Within PBEsol+SOC, iron(III) iodide (FeI$_{3}$) (C2/m, #12) is found to have a theoretical band gap of 0.00 eV.